DFT results

We ran HSE06 on NiHfP (space group P6̄m2) (biaxially strained by -2.4% in the (0001) plane) and found that its lowest optical phonon at the zone centre (negative if imaginary) is 137.2 cm⁻¹.
When CaCs₂H₂F₂ (space group I4/mmm) (under 2 GPa pressure) is calculated with PBEsol, the lowest optical phonon at the zone centre (negative if imaginary) is 54.79 cm⁻¹, the mean electronic relative permittivity is 3.007, the long-wavelength refractive index (mean over directions) is 1.734 and the birefringence (extraordinary less ordinary index) is -0.016.
When ordered InGa₀.₅Al₀.₅O₃ (space group P6̄m2) (biaxially strained by +2.4% in the (0001) plane) is calculated with r2SCAN, the lowest optical phonon at the zone centre (negative if imaginary) is 92.75 cm⁻¹, the mean lattice thermal conductivity at 300 K is 15.08 W/(m K), the lattice thermal conductivity across the c axis at 300 K is 15.12 W/(m K), the lattice thermal conductivity along the c axis at 300 K is 14.99 W/(m K) and the mean lattice thermal conductivity at 300 K with a single isotope of each element is 15.12 W/(m K).
When PdIrBaO₆ (space group P312) (biaxially strained by -2.4% in the (0001) plane) is calculated with r2SCAN, the lowest optical phonon at the zone centre (negative if imaginary) is 86.58 cm⁻¹.
We ran r2SCAN on Hg3ZnS4 (space group I-42m) and found that its lowest optical phonon at the zone centre (negative if imaginary) is 25.43 cm⁻¹.
We ran MACE-MPA-0+D3(BJ) (machine-learned potential) on Ga₄In₃P₆As (space group R3m) and found that its lowest optical phonon at the zone centre (negative if imaginary) is 32.13 cm⁻¹.
When Sc₂AsPSe₈ (space group P1) is calculated with PET-MAD-S 1.6+D3(BJ) (machine-learned potential), the lowest optical phonon at the zone centre (negative if imaginary) is 42.64 cm⁻¹.
We ran r2SCAN on Al₄Sb₃Se (space group Pmm2) and found that its lowest optical phonon at the zone centre (negative if imaginary) is -30.04 cm⁻¹.
When In₂MgSr (space group Fm3̄m) is calculated with PET-OMAD-S (machine-learned potential), the lowest optical phonon at the zone centre (negative if imaginary) is 82.09 cm⁻¹.
When Mg₂BaO₃ (space group Immm) is calculated with r2SCAN+D3(BJ), the lowest optical phonon at the zone centre (negative if imaginary) is 114.9 cm⁻¹, the mean electronic relative permittivity is 3.542 and the long-wavelength refractive index (mean over directions) is 1.882.
When dolomite-type MgSrC₂O₆ is calculated with r2SCAN+D4, the lowest optical phonon at the zone centre (negative if imaginary) is 86.78 cm⁻¹, the mean electronic relative permittivity is 2.622, the long-wavelength refractive index (mean over directions) is 1.619 and the birefringence (extraordinary less ordinary index) is -0.167.
When ordered Al₀.₅In₀.₅SiS₃ (space group Cm) (uniaxially strained by +2.4% along [100]) is calculated with HSE06+D3(BJ), the lowest optical phonon at the zone centre (negative if imaginary) is 69.06 cm⁻¹.